Simulation summary

Crystal, Symmetry, System, Theory, Remark, Substitution energy [eV]
SrCuNiP2, "I-4m2, tetragonal", "Co(Ni) center, 1 in 5", mBEEF, doubtful: it includes the strain energy of another functional's geometry, 0.5
Ge4SeTe3, "Pm, monoclinic", "Sb(Se) center, 1 in 4", PBEsol, -, 0.9
HfZr4TiN6, Pm, "O substituting for N (next to 2 Ti and 4 Zr), 1 in 12", r2SCAN, -, -1.6
Na2AcSbTe4, "P2/m, monoclinic", "Se(Te) center (next to 1 Ac, 3 Na and 2 Sb), 1 in 16", PET-OMat-S (machine-learned potential), -, -0.3
zircon LuVO4, -, "Au(V) center, 1 in 8", r2SCAN, doubtful: two programs disagree under PBEsol, 12.6
Ta2S3, P6322, "Hf substituting for Ta (site 1 of 3), 1 in 24", r2SCAN, -, -1.2
Ti2Nb5Mo, I4/mmm, "W substituting for Nb (14-fold site), 1 in 20", r2SCAN, -, 0.0
Sc4In3AlN8, "Pmm2, orthorhombic", "C(N) center (site 3 of 6), 1 in 16", PBEsol, -, 3.8
Sc2ZnGa, P4/mmm, "Li substituting for Ga, 1 in 8", SOGGA, doubtful: it includes the strain energy of another functional's geometry, 1.5
SnSiGe2, "P-4m2, tetragonal", "Pb(Si) center (site 1 of 2), 1 in 8", vdW-DF3-opt2, doubtful: it includes the strain energy of another functional's geometry, 0.6
cubic Zn3N2, -, "In(Zn) center, 1 in 24", HSE06, doubtful, 1.7
AgAlS2, "P3m1, trigonal", "Nb(Ag) center, 1 in 9", HSE06, doubtful: it includes the strain energy of another functional's geometry, 1.8
Cu2C3S3, "P-1, triclinic", "Mg(S) center (site 1 of 3), 1 in 12", HSE06, doubtful: it includes the strain energy of another functional's geometry, 0.4
PuH3, "P63/mmc, hexagonal", "Hf(Pu) center, 1 in 6", LDA, -, -0.5
Sr5Tl3, "Fmmm, orthorhombic", "Sn(Tl) center (10-fold site), 1 in 12", PBEsol, -, -0.8
InGa5PAs5, P2, "Fe substituting for Ga (site 2 of 3), 1 in 10", PBEsol, doubtful, 1.7
Ga2SiTe, I-42d, "Ge substituting for Si, 1 in 8", LDA, doubtful: it includes the strain energy of another functional's geometry, -0.2
InGa3P2As2, "Amm2, orthorhombic", "Se(As) center, 1 in 8", r²SCAN+D3(BJ), -, 0.5
LaRhAl5, "P4/mmm, tetragonal", "Hg(Al) center (3-fold site), 1 in 20", PBEsol, doubtful, 0.7
Zr3S2Se4, -, "Sb(Se) center (site 1 of 2) in a sheet, 1 in 12", vdW-DF-cx, doubtful, 2.5
CuRhSiS4, "Imma, orthorhombic", "Pb(Rh) center, 1 in 4", r2SCAN, doubtful, 2.9
Sr2SnO4, P42/ncm, "P substituting for O (site 2 of 3), 1 in 16", SevenNet-l3i5 (machine-learned potential), -, 5.7
Ca4IrO6, R-3c, "Al substituting for Ir, 1 in 4", PET-OMat-S (machine-learned potential), -, -5.3
benitoite-type BaSi4O9, -, "Se(Si) center (6-fold site), 1 in 8", PBEsol, -, 7.6
ZrCl2I2, "P2/c, monoclinic", "S(Cl) center, 1 in 12", r²SCAN+D3(BJ), -, 2.1
InVSe2, "P-6m2, hexagonal", "Cd(In) center, 1 in 9", r²SCAN+SOC, doubtful: it includes the strain energy of another functional's geometry, 0.2
Mo10Si5P, "I422, tetragonal", "Sb(Si) center (next to 8 Mo and 2 P), 1 in 15", HSE06, -, 3.6
Hf2NbS3Te3, P3m1, "Sb substituting for Te (site 2 of 3), 1 in 12", rev-vdW-DF2, doubtful: it includes the strain energy of another functional's geometry, 1.1
HfTi2Al4, "I4/mmm, tetragonal", "In(Al) center, 1 in 16", LDA, doubtful: it includes the strain energy of another functional's geometry, 0.5
gamma-TiCu, -, "Ta(Ti) center, 1 in 16", HSE06, -, 0.3
Pt7Cu, "Fm-3m, cubic", "Mg(Pt) center (next to 2 Cu and 10 Pt), 1 in 28", HSE06, -, -2.3
NaO, "P63/mmc, hexagonal", "N(O) center, 1 in 16", BLYP+D3(BJ), doubtful: it includes the strain energy of another functional's geometry, 3.3